{"formula": "WCu2Te4", "sg": "P-42m", "xc": "r2SCAN+rVV10", "remark": "without LO-TO splitting", "top zone-centre optical mode [cm^-1]": 248}